1. Be3Ge2SiAs6 (I-42d): r²SCAN+rVV10 formation energy per atom -0.3 eV per atom
2. Sr5Bi2SnO12 (P21/c): r2SCAN formation energy per atom -2.3 eV per atom
3. IrVO4 (Cmmm): r2SCAN formation energy per atom -1.8 eV per atom
4. NaZr8TaC8Bi2 (P3m1): r2SCAN formation energy per atom -0.9 eV per atom
5. CuAl3O6 (Cm): r²SCAN+U formation energy per atom -2.6 eV per atom
6. YPdAl (Pnma): r2SCAN formation energy per atom -0.9 eV per atom
7. Hg2OCl2 (P21/c): r²SCAN+D4 formation energy per atom -0.7 eV per atom
8. stannite-type CuZn2InS4: HSE06 formation energy per atom -0.8 eV per atom
9. Co3Ta2Te10 (C2/m): r²SCAN+rVV10 formation energy per atom -0.3 eV per atom
10. Y10Rh3Pd27 (I4/m): r2SCAN formation energy per atom -0.8 eV per atom
11. Ni5As4Te2 (P-3m1): r2SCAN formation energy per atom -0.3 eV per atom
12. La3AlSe6 (Cmc21): r2SCAN formation energy per atom -2.0 eV per atom
13. BaAuC8 (C2/m): r²SCAN+rVV10 formation energy per atom -0.1 eV per atom
14. InSiO2(AsO4) (C2): HSE06 formation energy per atom -1.9 eV per atom
15. Ta5CN4 (P63/mmc): r2SCAN formation energy per atom -1.2 eV per atom
16. RuBO3 (R-3c): r2SCAN formation energy per atom -1.8 eV per atom
17. 1T-iridium ditelluride: r²SCAN+D4 formation energy per atom -0.3 eV per atom
18. C4S6 (P21/c): r²SCAN+rVV10 formation energy per atom 0.3 eV per atom
19. AgNb3S6 (P63/mcm): r2SCAN formation energy per atom -1.1 eV per atom
20. LaBiHfO6 (P312): r2SCAN formation energy per atom -2.6 eV per atom
21. YZrAs2 (R-3m): r2SCAN formation energy per atom -1.5 eV per atom
22. BaMn4FeGe2Sb (P4/mmm): r2SCAN formation energy per atom -0.3 eV per atom
23. Na2Ba9Sn3O4 (Cmmm): r²SCAN+rVV10 formation energy per atom -1.6 eV per atom
24. Ni6GaGe2Sb (Pmc21): r2SCAN formation energy per atom -0.3 eV per atom
25. K2CdSiO4 (I-4): r2SCAN formation energy per atom -2.2 eV per atom
26. strontium manganite (Pnma): r2SCAN formation energy per atom -2.6 eV per atom
27. Ca2Ni14B (P42/mnm): r2SCAN formation energy per atom -0.1 eV per atom
28. Ca3AuN (Pm-3m): r2SCAN formation energy per atom -0.8 eV per atom
29. Ba4Nb9HO16 (Cmmm): r2SCAN formation energy per atom -2.7 eV per atom
30. magnesium silicon phosphide (Pna21): r²SCAN+rVV10 formation energy per atom -0.5 eV per atom
31. NaTlBi2Ti2O8 (P21): r²SCAN+rVV10 formation energy per atom -2.2 eV per atom
32. Mg2AlNbO6 (R3): LDA formation energy per atom -3.1 eV per atom